Calculated properties

formula & symmetry & system & functional & remark & result & experimental value \\
\hline
Hf2NbMoN4 & P-6m2 & - & LDA & - & DOS near EF (about ±0.4 eV) 0.426 states/eV per atom & - \\
L11 AgSbTe2 & - & Pb_Ag, site fraction 1/7 & PBE & - & DOS near EF (about ±0.4 eV) 0.245 states/eV per atom & - \\
Ni4AuCuSn2 & R-3m & neutral Va_Au, 32-atom simulation cell & PBEsol & - & DOS near EF (about ±0.4 eV) 0.555 states/eV per atom & - \\
TaNbMo2P4 & Amm2 & W_Mo (site 1 of 2), site fraction 1/6 & vdW-DF-cx & - & DOS near EF (about ±0.4 eV) 0.423 states/eV per atom & - \\
Ni3In2S2 shandite & - & neutral Va_Ni, 28-atom simulation cell & r2SCAN & - & DOS near EF (about ±0.4 eV) 0.390 states/eV per atom & - \\
TiNbGe4 & F222 & Ta_Ti, 25% Ta doping & r2SCAN & - & DOS near EF (about ±0.4 eV) 0.348 states/eV per atom & - \\
PtSn3P2 & P1 & Ge_P (site 1 of 4), 25% Ge doping & PBE & - & DOS near EF (about ±0.4 eV) 0.299 states/eV per atom & - \\
Sc2BC2 & I4/mmm & Ti_Sc, site fraction 1/10 & LDA & - & DOS near EF (about ±0.4 eV) 0.356 states/eV per atom & - \\
Pt2Bi3Sb & R-3 & Pb substituting for Sb, 1 in 4 & r2SCAN & - & DOS near EF (about ±0.4 eV) 0.346 states/eV per atom & - \\
Si3C & P3m1 & neutral H_i, 36-atom simulation cell & r2SCAN & - & DOS near EF (about ±0.4 eV) 0.155 states/eV per atom & - \\
NbWS2Se2 & P3m1 & Cl_Se (next to 3 Nb), 12.5% Cl doping & vdW-DF-cx & - & DOS near EF (about ±0.4 eV) 0.298 states/eV per atom & - \\
orthorhombic La2CuO4 & - & - & r2SCAN & - & DOS near EF (about ±0.4 eV) 0.135 states/eV per atom & - \\
Ir3In & Pm-3m & - & PBEsol & - & DOS near EF (about ±0.4 eV) 0.989 states/eV per atom & - \\
WN & P6_3mc & - & r2SCAN & - & DOS near EF (about ±0.4 eV) 0.627 states/eV per atom & - \\
SnGe15 & Cm & B_Ge (site 9 of 15), site fraction 1/30 & r2SCAN & - & DOS near EF (about ±0.4 eV) 0.089 states/eV per atom & - \\
HfTiSi2 & Pmc2_1 & - & PBEsol & - & DOS near EF (about ±0.4 eV) 0.370 states/eV per atom & - \\
IrNiAs & P4/nmm & - & PBE & - & DOS near EF (about ±0.4 eV) 0.267 states/eV per atom & - \\
Nb2W2SSe7 & Pm & - & optB88-vdW & - & DOS near EF (about ±0.4 eV) 0.398 states/eV per atom & - \\
HfNbTe4 & P2/m & - & LDA & - & DOS near EF (about ±0.4 eV) 0.562 states/eV per atom & - \\
Sn2S3Te & P3m1 & - & r2SCAN+rVV10 & - & DOS near EF (about ±0.4 eV) 0.227 states/eV per atom & - \\
bcc Fe & Im-3m & - & rSCAN & - & DOS near EF (about ±0.4 eV) 0.744 states/eV per atom; spin polarisation of the electronic states near the Fermi level -64.90 %; maximum local spin moment 2.698 μ_B & ordered moment = 2.18 μB (for Fe, spin moment, 3d plus 4s, neutron diffraction) \\
delafossite PtCoO2 & - & - & PBE & doubtful: the average over energy may be far from the value at the Fermi level itself, and can even change the other way & DOS near EF (about ±0.4 eV) 0.294 states/eV per atom & - \\
CuZnO2 & P3m1 & N_O (site 2 of 6), site fraction 1/18 & r2SCAN & - & DOS near EF (about ±0.4 eV) 0.746 states/eV per atom & - \\
Si8CGe7 & Amm2 & As_Ge (site 2 of 4), 14.3% As doping & TPSS & - & DOS near EF (about ±0.4 eV) 0.135 states/eV per atom & - \\